crystal; symmetry; method; result
HfZr5; Cmmm; DFT-r2SCAN; "NN Hf–Zr separation 3.18 Å; shortest Zr–Zr distance 3.18 Å"
Y2Mg2Co; C2/c; DFT-r2SCAN; "NN Mg–Co separation 2.65 Å; NN Y–Co separation 2.76 Å"